- Ba5Te3SSe [No. 8], +1.8% shear deformation between [001] and [010]: r²SCAN (remark: without LO-TO splitting) maximum zone-center phonon frequency (no LO-TO splitting) 169 cm⁻¹
- BiSbAs2 [R3m], +0.5% uniaxial strain along [1-100]: r²SCAN+D3(BJ) density of states within about 0.2 eV of the Fermi energy 0.150 states/eV per atom, elastic strain energy 0.151 meV/atom, longitudinal stress in uniaxial tension (+) or compression (−) 0.359 GPa, average Fermi velocity 5.503 10⁵ m/s
- Mg2AuInSe4 [Cm]: PBEsol density of states within about 0.2 eV of the Fermi energy 0.066 states/eV per atom
- ZnAu2Sr2Si5 [No. 38], uniaxial strain ε = -1% along [100]: MACE-MPA-0 (machine-learned potential) mean atomic volume 20.0 Å3/atom
- HfZnSiO5 [No. 15]: r²SCAN+D3(BJ)-ATM mean high-frequency relative permittivity 3.320, static refractive index n(0) averaged over directions 1.822
- Cr3N [No. 182]: LDA density of states within about 0.2 eV of the Fermi energy 0.939 states/eV per atom
- η-Ti3N2 [No. 166], external pressure of 5 GPa: mBEEF density of states within about 0.2 eV of the Fermi energy 0.351 states/eV per atom
- Cd4SiGeO8 [No. 216]: PBEsol m_e* 0.21 m_e
- Zn2SSe [No. 160]: r²SCAN energy relative to the P3m1 phase -3.17 meV/atom
- Ag3Zn3Au2La4 [No. 42]: vdW-DF-cx density of states within about 0.4 eV of the Fermi energy 0.784 states/eV per atom
- Zn2NiSr [No. 160]: PBEsol formation energy from the elements -0.21 eV atom⁻¹
- Pd4VHf5 [No. 65]: BLYP (remark: doubtful: it includes the strain energy of another functional's geometry) formation energy from the elements -0.43 eV atom⁻¹
- SnGe2SiO8 [No. 12]: PET-OMAD-S (machine-learned potential) G_VRH 127.1 GPa, Young's modulus E in the Hill approximation 320.7 GPa, Voigt-Reuss-Hill Poisson ratio ν_VRH 0.262, longitudinal wave velocity of the polycrystalline aggregate 8.077 km/s, speed of sound (shear waves, polycrystal) 4.588 km/s, Debye temperature (elastic) 713.8 K
- Zn3MgNa2K2P4 [No. 42], +3% strain along [100], no Poisson relaxation: PBEsol lowest optical-branch frequency at the BZ center (negative for an imaginary mode) 92.20 cm⁻¹
- AuNa2KSe2 [No. 58]: LDA mean atomic volume 24.7 Å3/atom
- LuZnNO [No. 51]: PBEsol formation energy from the elements -1.69 eV atom⁻¹